DFT results

Crystal, Symmetry, System, Functional, Remark, Result
barium strontium titanium oxide BaSr₃Ti₄O₁₂, No. 123, "(001) face, TiO₂ termination above SrO, TiO₂, SrO, TiO₂ and SrO, from the bulk band edges", DFT-r2SCAN, -, electron affinity χ 4.30 eV
InP₂S₆Tl, No. 2, -, r²SCAN+rVV10, -, calculated smallest same-k valence-to-conduction gap with SOC 2.36 eV
C₆H₆CdN₄O₄, No. 2, -, DFT-HSE06, -, calculated monolayer band gap 3.41 eV
BeSe (beryllium selenide), No. 136, "(100) face, Be termination above Se", DFT-r2SCAN, -, change in distance of the outermost Be atoms from the slab midplane on relaxation -0.56 Å
MnPt0.5Rh0.5, Pm-3m, random alloy, DFT-r2SCAN, -, mean absolute spin magnetic moment within Mn atomic spheres 4.01 μB; mean absolute spin magnetic moment within Rh atomic spheres 0.14 μB; mean absolute spin magnetic moment within Pt atomic spheres 0.07 μB
Bi2Se2S, R-3m, -, r²SCAN+rVV10, -, layer exfoliation energy 18.0 meV/Å²; E_exfol/atom 52 meV per atom; monolayer ionization energy 6.23 eV
2H-SiC, P63mc, "Co on Si's site, in the growth that favours it most", r²SCAN with HSE06 band edges, -, formation energy at the VBM for charge state +1 2.70 eV; formation energy at the VBM for charge state 0 3.94 eV; formation energy at the VBM for charge state -1 5.59 eV; formation energy at the VBM for charge state -2 7.69 eV
zinc-blende gallium monoarsenide, No. 216, Be(Ga)-V(As) complex, DFT-r2SCAN, the host may rearrange around Be_Ga–v_As(-2), metastable trap level Et − Ev (-1/-2) 0.89 eV
2H-MoSe2, P63/mmc, self-trapped electron, r²SCAN+rVV10, "The perfect crystal gains by a distortion that a defect or a carrier set off in another calculation, so it is probably unstable at 0 K, and these numbers are for the undistorted form; no self-trapped carrier was found", polaron binding energy 0.00 eV
T1-pentamolybdenum trisilicide, -, dilute Ta impurity, DFT-r2SCAN, it replaces Mo, dissolution enthalpy under solute-saturated conditions 0.04 eV; volume change ΔV 2.4 Å³ per solute atom
BaAgInGe2, I-4m2, "(001) surface, ending in half a plane of Ba over Ge", DFT-r2SCAN, -, azimuthally averaged tensile surface stress 2.1 N/m
BeP₄Si₂Zn, No. 82, "point defect As(Si), Wyckoff position 2d (0, 0.5, 0.75)", DFT-HSE06, -, trap level Et − Ev (+1/0) 1.68 eV; trap depth Ec − Et (+1/0) 0.29 eV